Simulation summary

At the rev-vdW-DF2 level, Zn3MgO4 (space group Cm) shows an avg. NN distance at the Mg site (2 neighbors) of 2.008 angstrom.
According to rev-vdW-DF2, SnMgO2 (tin magnesium oxide) (space group Cm) has an avg. NN distance at the Mg site (2 neighbors) of 1.989 angstrom.